Calculated properties

amorphous In-Ga-Zn oxide (In:Ga:Zn = 2:3:1), Ga atom (bonded to 5 O; 2.43 Å from the defect) at an O vacancy holding two H (charge +2; as one H on metal and a hydroxyl; the missing O was bonded to 1 In and 2 Ga; nearest metals Ga at 2.0 Å, In at 2.0 Å, Ga at 2.5 Å, Zn at 3.5 Å and Ga at 3.5 Å) | HSE06 on r²SCAN geometries (remark: such values missed their lab check; a learned potential made the glass) | C_Q(⁷¹Ga): 17.9 MHz
low-density a-InGaZnO4 (ρ = 5.53 g/cm³), Ga atom (bonded to 5 O at 1.87 to 2.06 Å), melt-quench model no. 1, without defects | r²SCAN (remark: such values missed their lab check; a learned potential made the glass; the sign means little, as η is near 1) | C_Q(⁷¹Ga): 16.7 MHz | asymmetry parameter of the nuclear quadrupole interaction: 0.94
a-In–Ga–Zn–O with cation ratio In:Ga:Zn = 2:2:1, Ga atom (bonded to 5 O; 3.63 Å from the defect) at interstitial H (charge -1; as H on metal; nearest metals Zn at 1.6 Å, In at 2.3 Å, In at 2.6 Å, Ga at 3.4 Å and In at 3.6 Å) | LAK on r²SCAN geometries (remark: such values missed their lab check; a learned potential made the glass; usually not the lowest form at this charge) | C_Q(⁷¹Ga): -13.0 MHz
a-In–Ga–Zn–O with cation ratio In:Ga:Zn = 1:1:2, Ga atom (bonded to 4 O; 2.47 Å from the defect) at interstitial H (charge +1; as a hydroxyl; nearest metals Zn at 2.2 Å, Zn at 2.4 Å, Zn at 2.5 Å, Ga at 2.5 Å and In at 2.7 Å) | HSE06 on r²SCAN geometries (remark: such values missed their lab check; a learned potential made the glass; the sign means little, as η is near 1) | C_Q(⁷¹Ga): -4.7 MHz
amorphous indium-gallium oxide (1:2 In:Ga), Ga atom (bonded to 5 O; to 6 O without the defect; 2.47 Å from the defect) at an O vacancy (charge 0; the missing O was bonded to 2 In and 2 Ga; nearest metals Ga at 1.5 Å, In at 1.9 Å, In at 2.3 Å, Ga at 2.5 Å and Ga at 3.4 Å) | r²SCAN (remark: such values missed their lab check; a learned potential made the glass; the sign means little, as η is near 1) | C_Q(⁷¹Ga): -19.6 MHz | asymmetry parameter of the nuclear quadrupole interaction: 0.97
amorphous In-Ga-Zn oxide (In:Ga:Zn = 1:4:1), Ga atom (bonded to 4 O at 1.83 to 1.87 Å) (the highest in coupling of 4 such), defect-free, quenched sample 1 | r²SCAN with semicore states (remark: such values missed their lab check; a learned potential made the glass) | C_Q(⁷¹Ga): 21.7 MHz
a-In–Ga–Zn–O with cation ratio In:Ga:Zn = 1:2:1, Ga atom (bonded to 5 O; 2.33 Å from the defect) at an O vacancy holding one H (charge +1; as H on metal; the missing O was bonded to 3 Ga; nearest metals Ga at 1.9 Å, Ga at 2.3 Å, Ga at 2.3 Å, Zn at 2.5 Å and Ga at 3.4 Å) | HSE06 on r²SCAN geometries (remark: such values missed their lab check; a learned potential made the glass) | C_Q(⁷¹Ga): -16.4 MHz
a-In–Ga–Zn–O with cation ratio In:Ga:Zn = 5:1:6, Ga atom (bonded to 5 O; 3.97 Å from the defect) at an O vacancy holding one H (charge +1; as H on metal; the missing O was bonded to 1 In and 3 Zn; nearest metals Zn at 1.8 Å, In at 2.1 Å, Zn at 2.4 Å, Zn at 2.4 Å and In at 3.6 Å) | LAK on r²SCAN geometries (remark: such values missed their lab check; a learned potential made the glass) | C_Q(⁷¹Ga): -23.4 MHz
amorphous gallium-zinc oxide (1:2 Ga:Zn), Ga atom (bonded to 4 O at 1.81 to 1.87 Å), melt-quench model no. 1, without defects | LAK on r²SCAN geometries (remark: such values missed their lab check; a learned potential made the glass) | C_Q(⁷¹Ga): -9.7 MHz
a-Ga2O3, Ga atom (bonded to 4 O; 2.33 Å from the defect) at an O vacancy (charge +2; the missing O was bonded to 3 Ga; nearest metals Ga at 1.9 Å, Ga at 2.1 Å, Ga at 2.3 Å, Ga at 3.0 Å and Ga at 3.1 Å) | LAK on r²SCAN geometries (remark: such values missed their lab check; a learned potential made the glass; includes a lasting rearrangement of the glass) | C_Q(⁷¹Ga): 29.6 MHz
amorphous In-Ga-Zn oxide (In:Ga:Zn = 1:3:2), Ga atom (bonded to 4 O; 2.94 Å from the defect) at interstitial H (charge +1; as a hydroxyl; nearest metals Ga at 2.4 Å, Zn at 2.5 Å, Ga at 2.9 Å, In at 3.0 Å and In at 3.0 Å) | r²SCAN (remark: such values missed their lab check; a learned potential made the glass) | C_Q(⁷¹Ga): -15.0 MHz | asymmetry parameter of the nuclear quadrupole interaction: 0.23
amorphous gallium-zinc oxide (1:1 Ga:Zn), Ga atom (with a share of the trapped electrons; neighbours O at 1.83, 1.85 and 1.92 Å; nearest metal Zn at 2.51 Å; 1.6 Å from the defect) at an O vacancy holding one H (charge -1; as H on metal; the missing O was bonded to 2 Ga and 2 Zn; nearest metals Ga at 1.5 Å, Ga at 1.6 Å, Zn at 1.9 Å, Zn at 2.4 Å and Zn at 2.9 Å) | LAK on r²SCAN geometries (remark: such values missed their lab check; a learned potential made the glass; metals trap two of the electrons, and in HSE06 such forms are almost never as stable as charge +1) | C_Q(⁷¹Ga): 19.1 MHz | asymmetry parameter of the nuclear quadrupole interaction: 0.50